Q: What does vdW-DF-cx give for the (010) face of beta-NaFeO2-type zinc germanium dinitride (12.8 Å slab)?
A: The VBM depth below vacuum is 5.9 eV.

Task: estimate the GGA-PBEsol result for Cs₄RhO₄ (cesium rhodium oxide) (C2/m) (remark: doubtful).
Answer: electron effective mass m* 2.94 m0

Q: What does HSE give for the (110) face of RbAgC₂ (rubidium silver carbide) (P4/mmm) (12.6 Å slab)?
A: The surface energy per unit area is 0.1 J m⁻².

Q: What does r²SCAN give for intermetallic Pd₁₂Al₃Cd (Im3̄m)?
A: The electronic density of states near the Fermi level (within about 0.4 eV) is 0.738 states/eV per atom.

Task: estimate the optB88-vdW result for substitutional N on the C site (next to 6 Nb) in TiNbCAs (P3̄m1) (1 of 8 replaced).
Answer: electronic density of states near the Fermi level (within about 0.4 eV) 0.313 states/eV per atom

Q: What does r²SCAN give for Pd3Cu4 (R-3)?
A: The unit-cell edge length a is 11.09 Å and the lattice constant c is 5.140 Å.

Q: What does r²SCAN give for intermetallic Pd₂CuSn₄ (R3̄m)?
A: The computed band-gap energy is 0.0 eV.

Task: estimate the SG4 result for a 2D sheet of BiSbSe₃ (Pmn2₁) (1-layer slab) (remark: doubtful: it includes the strain energy of another functional's geometry).
Answer: E_form -0.3 eV atom⁻¹

Task: estimate the r²SCAN result for VWIr2 (Imma).
Answer: electronic density of states near the Fermi level (within about 0.4 eV) 0.615 states/eV per atom

Task: estimate the RS-DDH result for Ba₄SbBr₅ (C2/m).
Answer: computed maximum bandgap in the neighbourhood of the Fermi energy 3.065 eV and computed HOMO-LUMO energy gap ΔEHL 3.065 eV

Q: What does PET-OMAD-S (machine-learned potential) give for a neutral Se vacancy (next to 2 Cd and 2 Zn) in Cd₂HgZn₃Se₆ (cadmium mercury zinc selenide) (Cm) (36-atom cell, chemical potentials of the pure elements)?
A: The E_f is 2.5 eV.

Q: What does r²SCAN+rVV10 give for a neutral Ga vacancy (site 1 of 3) in Ga3B2P5 (R3m) (30-atom cell, from the pure elements) (remark: doubtful: it includes the strain energy of another functional's geometry)?
A: The E_f is 3.2 eV.

Task: estimate the GGA-PBEsol result for Rb₂NaRhBr₆ (rubidium sodium rhodium bromide) (P3̄m1).
Answer: frequency of the lowest Γ-point optical mode (negative values denote imaginary frequencies) 19.87 cm⁻¹

Task: estimate the r²SCAN result for the (110) surface of Hf2Pd3Ag (P4mm) (7.3 Å film).
Answer: mean NN distance 2.711 Å, film thickness (nucleus to nucleus) 4.957 Å and minimum nearest-neighbour distance 2.661 Å

Q: What does HISS give for the (11-20) surface of RbSbTe2 (R3m) (8.9 Å film)?
A: The electron affinity is 2.7 eV.

Q: What does GGA-PBEsol give for the (110) surface of Sc3Zn4Al2 (C2/m) (7.7 Å film)?
A: The computed band-gap energy is 0.0 eV.